{"formula": "P42/nmc-phase Hf₀.₅Zr₀.₅O₂ whose cation sites are 6.25% Y and whose O sites are 1.56% vacant, the vacancies compensating the dopant", "case": "on a (001) polar-phase template at +3% epitaxial strain, in its own energetically favored orientation, one Hf₁₅Zr₁₅Y₂O₆₃ quasirandom configuration", "xc": "r²SCAN+rVV10", "remark": "the tetragonal cell is distorted, and is tetragonal only on average", "effective coordination number of Y": 7.3, "average bond distance of Y to its bonded neighbors [angstrom]": 2.341, "effective coordination number of Hf": 6.1, "average bond distance of Hf to its bonded neighbors [angstrom]": 2.119, "effective coordination number of Zr": 5.9, "average bond distance of Zr to its bonded neighbors [angstrom]": 2.123}